Computed values

According to rev-vdW-DF2, Mg3Cd3S5Te (space group P3m1, trigonal) has an energy of formation of -1.04 eV per atom.
According to PET-MAD-S 1.6 (machine-learned potential), Ba3Sr (space group P4/mmm) has an energy of formation of 0.00 eV per atom.
At the r2SCAN meta-GGA level, In5Sb3Te3 (space group Pmm2) shows an energy of formation of -0.33 eV per atom.
According to GGA-PBEsol, HfZr2Ni (space group P4/mmm) has an energy of formation of -0.21 eV per atom.
At the GGA-PBEsol level, HgNi7 (space group Fm-3m, cubic) shows an energy of formation of 0.14 eV per atom.
According to r2SCAN meta-GGA, Au2Ti3Ta (space group Amm2, orthorhombic) has an energy of formation of -0.27 eV per atom.
According to OFR2, Li2ScSb (space group P4/mmm, tetragonal) has an energy of formation of -0.58 eV per atom.
At the r2SCAN meta-GGA level, Mo2IrRh (space group I4/mmm) shows an energy of formation of -0.26 eV per atom.
According to r2SCAN+SOC, Cu4BaAs2 (space group Cmmm, orthorhombic) has an energy of formation of -0.43 eV per atom.
At the r2SCAN meta-GGA level, SnAuAg (space group I4mm, tetragonal) shows an energy of formation of -0.01 eV per atom.
At the HSE06 hybrid DFT level, SrAg (space group R-3m) shows an energy of formation of -0.21 eV per atom.
According to r2SCAN meta-GGA, SnLiRbCl6 (space group P312, trigonal) has an energy of formation of -1.64 eV per atom.
According to AM05, ScAl4As5 (space group I-4) has an energy of formation of -0.45 eV per atom.
According to GGA-PBEsol, NbCuO3 (space group R-3, rhombohedral) (remark: doubtful: two programs disagree under PBEsol) has an energy of formation of -1.96 eV per atom.
According to vdW-DF2, Sc3OsRuAu (space group I4/mmm) (remark: doubtful: it includes the strain energy of another functional's geometry) has an energy of formation of -0.72 eV per atom.
At the r2SCAN meta-GGA level, AlGe (space group Cmc21) shows an energy of formation of 0.07 eV per atom.